DFT results

r2SCAN+rVV10 run on Cr(100) (Im-3m) with a Ti2AlN(0001) (P63/mmc) overlayer finished: work of separation = 3.70 J/m², shortest distance across = 2.50 Å, contact potential = 1.05 eV
r2SCAN+rVV10 run on AlInP2(112) (P-4m2) [zincblende (110)]/CuInS2(110) (I-42d) heterojunction, fit 2 (remark: not checked against measurements) finished: valence offset (film less substrate) = -0.38 eV, conduction offset (film less substrate) = 1.07 eV
HSE06+SOC run on AlAs/Al0.625Ga0.375As heterojunction grown on GaAs(110) finished: electron barrier from the first layer into the second = 0.201 eV, hole barrier from the first layer into the second = -0.218 eV, computed first layer's gap = 1.969 eV, computed second layer's gap = 1.952 eV
r2SCAN with HSE06 band edges run on Ni3Sb on top of CdSe(000-1) (remark: this method failed its lab check) finished: electron barrier = 0.24 eV, hole barrier = 1.18 eV
r²SCAN run on largely disordered Ba3Nb/a-Al2O3, with 4.5 O/nm² at the interface (remark: a learned potential made the glass) finished: work function of the parted electrode = 2.444 eV
r2SCAN+rVV10 run on Pbcm CaNb2O4(010) on Pnma SrCaSi(101) finished: work of separation = 1.40 J/m², shortest distance across = 2.37 Å, interface dipole = -0.61 eV
r²SCAN run on Sn substituting for Si at the NiSi(010)/Si(001) interface, 1.69×10¹⁴/cm² (remark: an idealized interface; this method failed its lab check) finished: energy relative to the main interface site (in place of Si, in the interior of Si) = 0.43 eV, energy relative to the main interface site (in place of Si, in the seventh atomic layer of Si) = 0.42 eV, energy relative to the main interface site (in place of Si, in the third atomic layer of Si) = 0.32 eV, energy relative to the main interface site (in place of Si, in the second atomic layer of Si) = 0.25 eV, energy relative to the main interface site (in place of Si, in the first atomic layer of Si) = 0.00 eV, energy relative to the main interface site (in place of Si, in the interior of NiSi) = 0.86 eV
r2SCAN+rVV10 with HSE06 band edges run on MgAl2O4(100) (Fd-3m)/MgGeP2(001) (I-42d) heterojunction finished: valence offset (film less substrate) = -3.66 eV, conduction offset (film less substrate) = 1.52 eV
r2SCAN+rVV10 run on SnSe(010) (Cmcm) with a Cu2ZnSiTe4(001) (I-42m) overlayer finished: work of separation = 0.52 J/m², shortest distance across = 2.59 Å, interface dipole = 0.28 eV
r2SCAN+rVV10 run on C(100) (Fd-3m) with a NiO(100) (Fm-3m) overlayer finished: shortest distance across = 1.43 Å
r²SCAN run on YPt2 on top of Si(110) finished: interface energy = -0.04 J/m²
a dielectric-dependent hybrid+SOC run on PbZrO3/LaSc0.75In0.25O3 heterojunction grown on PbZrO3(001) finished: hole barrier from the first layer into the second = 0.768 eV, computed first layer's gap = 3.495 eV, computed second layer's gap = 6.292 eV